Computed values

1. ordered In0.8Al0.2Sb (R3m): OFR2 (remark: doubtful: the gap is so narrow that the bands may be inverted) hole eff. mass (directional harmonic avg.) 0.046 m_0
2. potassium gold iodide K3AuI2 (I4/mmm): hybrid DFT (HSE06) calculated lowest direct bandgap 3.611 eV, hole eff. mass (directional harmonic avg.) 4.590 m_0, G_Hill 5.77 GPa, Young's modulus E in the Hill approximation 14.70 GPa, second-order elastic constant C11 18.19 GPa, second-order elastic constant C12 10.94 GPa
3. ordered ZnS0.375Se0.125Te0.5 (P3m1): Stillinger-Weber (force field) cell volume per atom 24.6 Å3/atom
4. strontium copper germanide Sr2Cu3Ge (R-3m), cell parameters taken from Sr2Pd3Ge: DFT-PBEsol DOS within ~0.2 eV of EF 0.416 states/eV per atom
5. TiV2Ru (F-43m): DFT-PBEsol B0 214 GPa
6. YAgAs (P63/mmc): WC cell volume per atom 20.5 Å3/atom
7. Hf3Se4Te2 (P3m1): rVV10 E_f -1.10 eV/atom
8. SrCaO4 (C2), -1.5% biaxial strain in the (001) plane: PET-OMat-S (machine-learned potential) cell volume per atom 14.1 Å3/atom
9. Ta2V4C3N3 (P3m1): DFT-PBEsol cell volume per atom 9.3 Å3/atom
10. K2SCl4I2 (I4/m): DFT (r2SCAN) cell volume per atom 31.2 Å3/atom
11. titanium zirconium silicide TiZr2Si2 (P4/mbm): hybrid DFT (HSE06) DOS within ~0.2 eV of EF 0.646 states/eV per atom
12. Ti-Pt compound Ti3Pt4 (I4/mmm), +1.6% [100] uniaxial strain: hybrid DFT (HSE06) cell volume per atom 15.9 Å3/atom
13. ScZn2SbSO5 (P1): PBE0 calculated lowest direct bandgap 3.700 eV
14. HfSn2S2Se4 (P3m1): r2SCAN+rVV10 (remark: without LO-TO splitting) highest phonon wavenumber at q = 0 (without LO–TO splitting) 338 cm^-1
15. lanthanum scandium indium oxide La2ScInO (P4/mmm): optB88-vdW E_f -1.53 eV/atom
16. Hf-Rh-Zn compound Hf2RhZn (Fm-3m): PET-OMAD-S (machine-learned potential) lowest zone-center optical phonon frequency (negative if imaginary) 30.01 cm^-1